Computed values

Zn-site-doped ZnO (P63mc, [Re]/([Re]+[Zn]) = 2.78%, N_Re = 1.2×10²¹ cm⁻³), periodic array of neutral dopants, at the undoped r2SCAN lattice, third-lowest competing form, site symmetry 3m by r²SCAN (remark: not checked against measurements) → energy difference from the preferred form (site symmetry 1) 0.33 eV, mean nearest-neighbour distance of rhenium 2.120 Å, smallest first-neighbour distance around rhenium 2.001 Å, length of the longest bond between rhenium and its nearest neighbours 2.160 Å, shift of Re away from its nominal lattice site 0.34 Å, total magnetic moment per dopant 4.74 Bohr magnetons